Crystal; Space group; Case; Method; Remark; Result
MgVB4; P6/mmm; -; r2SCAN with spin–orbit coupling; -; vanadium orbital moment m_orb for S ∥ a -0.016 μB
BaRuAuP; P4/nmm; -; r²SCAN; -; "main component Vzz of the EFG tensor at Au 43.6 ×10²¹ V/m²; η of the EFG at Au 0.00; modulus of the gold nuclear quadrupole coupling e²Qq/h 577 MHz; position of the highest-frequency peak in the gold NQR spectrum 289 MHz"
K2SrP2O6; C2/m, No. 12; at T = 300 K; r²SCAN; -; "4ph percentage of the scattering rate of heat-carrying modes 23; wave-like tunneling share of κL in percent 14"
V2Co2Pd; P4/mbm; -; r2SCAN with spin–orbit coupling; -; "orbital moment of Co for c-axis magnetisation 0.026 μB; cobalt orbital moment m_orb for S ∥ a 0.025 μB"
Ba4IrI2Br; P2/m, No. 10; -; r2SCAN+rVV10; -; "main component Vzz of the EFG tensor at Ir 31.0 ×10²¹ V/m²; η of the EFG at Ir 0.40; modulus of the iridium nuclear quadrupole coupling e²Qq/h 612 MHz; position of the highest-frequency peak in the iridium NQR spectrum 314 MHz"
Cs3CrF6; C2/m; -; r2SCAN with spin–orbit coupling; -; "chromium orbital moment m_orb for the [1 −0.02 0.28] spin direction -0.025 μB; chromium orbital moment m_orb for the [0.01 1 0] spin direction -0.025 μB"
Hf4CoAu; P4/mmm, No. 123; -; r²SCAN; -; "modulus of the gold nuclear quadrupole coupling e²Qq/h 273 MHz; position of the highest-frequency peak in the gold NQR spectrum 137 MHz"
Zn4In2O7; P63/mmc, No. 194; -; r2SCAN with spin–orbit coupling; The undoped crystal's own electrons and holes change the coefficient by 10 μV/K or more up to 10¹⁸ per cm³ at 900 K, and the second set's often at heavier doping and lower temperature too. Those values hang on the gap, and on giving electrons and holes the same relaxation time. r2SCAN usually makes a gap too narrow; intrinsic charge-carrier density (ni, 600 K) 1.4e+15 per cm³
LaMnSbO; P4/nmm, No. 129; -; r2SCAN with spin–orbit coupling; -; "orbital moment of Mn for c-axis magnetisation 0.033 μB; manganese orbital moment m_orb for S ∥ a 0.028 μB"
strontianite (SrCO3); Pnma; S on O's site, site 4c at 0.1 0.25 0.59, in the growth that favours it most; r2SCAN with HSE06 band edges; further charges may be stable; E_form at the VBM (q = +1) -0.29 eV
BaSF; C2/m, No. 12; point defect Cl_{F}, growth conditions giving the lowest defect formation energy; r2SCAN with HSE06 band edges; further charges may be stable; E_form at the VBM (q = 0) 1.08 eV
Ca4Mg3Au; P4/mmm, No. 123; -; r²SCAN; -; "main component Vzz of the EFG tensor at Au -4.79 ×10²¹ V/m²; η of the EFG at Au 0.00; modulus of the gold nuclear quadrupole coupling e²Qq/h 63.4 MHz; position of the highest-frequency peak in the gold NQR spectrum 31.7 MHz"
orthorhombic BiNbO4(010) grown on cubic Si(110); -; -; r2SCAN+rVV10 with HSE06 band edges; this method missed its lab check; conduction band step from the substrate to the film 0.01 eV
dolomite-type MgSn(BO3)2; -; point defect Sn_{Mg}, growth conditions giving the lowest defect formation energy; r2SCAN with HSE06 band edges; further charges may be stable; formation energy with the Fermi level at midgap -0.02 eV
MgCdTe2; I-42d, No. 122; point defect Cd_{i}, growth conditions giving the lowest defect formation energy; r2SCAN+rVV10 with HSE06 band edges; further charges may be stable; formation energy with the Fermi level at midgap 1.24 eV
FeZn2Al; I-4m2, No. 119; -; r2SCAN with spin–orbit coupling; -; "magneto-crystalline anisotropy energy density K_MCA -0.0012 MJ/m³; magnetocrystalline anisotropy (MCA) -0.0004 meV per magnetic atom"
NbO(AsO4); P4/n, No. 85; point defect Nb_{As}, growth conditions giving the lowest defect formation energy; r2SCAN with HSE06 band edges; -; formation energy with the Fermi level at midgap 0.63 eV
VRhPt; Cmcm, No. 63; -; r²SCAN; -; η of the EFG at Rh 0.34
Ba2Pd4AuGe3; P-4m2, No. 115; Au-197 Mossbauer data; r²SCAN; -; "quadrupole splitting (QS) at the Au site 1.23 mm/s; main component Vzz of the EFG tensor at Au 11.6 ×10²¹ V/m²; η of the EFG at Au 0.00"
YP5; P21/m, No. 11; conduction electrons; r2SCAN with spin–orbit coupling; The undoped crystal's own electrons and holes change the coefficient by 10 μV/K or more up to 10¹⁹ per cm³ at 600 K and up to 10¹⁹ at 900 K, and the second set's often at heavier doping and lower temperature too. Those values hang on the gap, and on giving electrons and holes the same relaxation time. r2SCAN usually makes a gap too narrow. HSE06 gives these bands a gap of 0.70 eV; maximum power factor divided by relaxation time at 900 K with a Seebeck coefficient magnitude of at least 100 μV/K 21 ×10¹⁰ W/(m K² s)
SiNF; Pmn21, No. 31; -; r2SCAN and r2SCAN+rVV10; signs depend on the cell's orientation; ionic part of the EO coefficient r33 -0.27 pm/V
CaAu2Si; Cmcm, No. 63; Au-197 Mossbauer data; r²SCAN; -; "quadrupole splitting (QS) at the Au site -1.82 mm/s; main component Vzz of the EFG tensor at Au -17.2 ×10²¹ V/m²; η of the EFG at Au 0.09"
CaLu2O4; Pnma; interstitial Ca, in the growth that favours it most; r2SCAN with HSE06 band edges; further charges may be stable; formation energy with the Fermi level at midgap 2.26 eV
HfZr2Se6; P-3m1, No. 164; conduction electrons; HSE06 with spin–orbit coupling; -; "peak thermoelectric power factor per relaxation time at 300 K 17 ×10¹⁰ W/(m K² s); peak thermoelectric power factor per relaxation time at 600 K 49 ×10¹⁰ W/(m K² s); peak thermoelectric power factor per relaxation time at 900 K 87 ×10¹⁰ W/(m K² s)"